compound & space group & system & functional & remark & result \\
\hline
A-lanthanum sesquioxide & - & N–F complex (N_O–F_O), charge -2, at a 6-fold site of O and a 4-fold site of O, C1 symmetry, local vibrational mode: the only one & RPBE at r2SCAN's lattice & its lab check passed, but had no case like this; may lie within the host's longitudinal optical band & harmonic wavenumber (70-site cell, one k-point) 583 cm-1 \\
(0001)-oriented α-Al2O3 with a hydroxylated surface (15.3 bridging OH sites/nm²) & - & band of the symmetric Mo-Cl stretch of Cl bonded to Mo (mixed with the motion of the slab's own bonds; one mode per cell) at the reacting site before the step O-MoCl4* + H2O → O-MoCl3(OH)* + HCl (earlier: MoCl5 binds at O-H and loses Cl as HCl), slab model with a cell area of 1.4 nm² & r2SCAN+rVV10 & such values missed their lab check in r2SCAN+rVV10; less sure, as it couples to atoms that were held & harmonic wavenumber 358 cm-1; harmonic wavenumber with D in place of H 354 cm-1 \\
zinc-blende aluminium arsenide & - & Si–Be complex (Si_Al–Be_Al), charge 0, Cs symmetry, local vibrational mode: the 3rd highest of 3 & r²SCAN & may lie within the host's longitudinal optical band & harmonic wavenumber 427 cm-1; harmonic wavenumber (64-site cell, one k-point) 420 cm-1; harmonic wavenumber (³⁰Si in place of ²⁸Si at the defect's Si) 427 cm-1 \\
C & Fd-3m & Si on C's site next to interstitial C, charge +1, C1 but nearly Cs symmetry, local vibrational mode: the 2nd highest of 3 & RPBE at r2SCAN's lattice & - & harmonic wavenumber 1621 cm-1 \\